Li2BiSbS4 (Pmma, no. 51), 2/2 superlattice | r2SCAN | average distance d_avg from Sb to the 6 nearest atoms: 2.729 Å